| formula | space group | method | remark | result |
|---|---|---|---|---|
| SrMgH4 (strontium magnesium hydride) | Cmc2_1 | r2SCAN+rVV10 | - | density-of-states mass of the electrons 1.59 mₑ; electron mass in the lightest direction 0.71 mₑ; electron mass in the heaviest direction 1.29 mₑ; electrons' distance to the next band at their edge 1.23 eV; density-of-states mass of the holes 0.87 mₑ; hole mass in the lightest direction 0.84 mₑ |
| CsTmS2 | P63/mmc | DFT-HSE06 | 4f levels left out | theoretical band gap 3.11 eV |
| rock-salt lanthanum monoarsenide | Fm-3m | DFT-PBEsol | - | rise of pressure for each kelvin at fixed volume and 300 K by PBEsol 2.01 MPa/K |
| AcAgSb2 | Imm2 | r2SCAN+rVV10 | - | density 8.48 g/cm³; cohesive energy 3.98 eV/atom; states at Fermi level 0.205 per eV per atom |
| CaZnSi2 (calcium zinc silicide) | Cmcm | PBEsol with the coupling to phonons | - | Sommerfeld coefficient γ 3.95 mJ/(mol K²) |
| CsKTe3 (cesium potassium telluride) | Imm2 | r2SCAN+rVV10 | - | density 4.62 g/cm³; energy above competing phases 23 meV/atom; cohesive energy 2.71 eV/atom |
| NaSmMnO4 (sodium samarium manganese oxide) | I4mm | DFT-r2SCAN | 4f moments left out | largest atomic moment 2.34 μB; magnetisation 0.00 T; lead of parallel spins over the best other order -11 meV per magnetic atom |
| CaAuIn intermetallic | F-43m | DFT-PBE | - | density 7.11 g/cm³; energy above competing phases 112 meV/atom; cohesive energy 2.99 eV/atom; states at Fermi level 0.83 per eV per atom |